Simulation summary

Crystal	Space group	Functional	Result
CaIn2Bi2	Cmcm	r2SCAN+rVV10	per-atom electron population of the occupied In(5s) states 1.4; mean energy of the filled indium 5s states measured from the Fermi level -4.53 eV; per-atom electron population of the occupied In(5p) states 1.7; per-atom electron population of the occupied Bi(6s) states 1.8; mean energy of the filled bismuth 6s states measured from the Fermi level -10.77 eV; per-atom electron population of the occupied Bi(6p) states 3.6
t-CPPD (Ca$_2$P$_2$O$_7$·2H$_2$O)	-	r2SCAN	per-atom electron population of the occupied H(1s) states 0.4; H 1s-band center vs. VBM (occupied states) -6.60 eV; per-atom electron population of the occupied P(3p) states 1.1; P 3p-band center vs. VBM (occupied states) -4.82 eV; per-atom electron population of the occupied O(2p) states 5.1; O 2p-band center vs. VBM (occupied states) -2.70 eV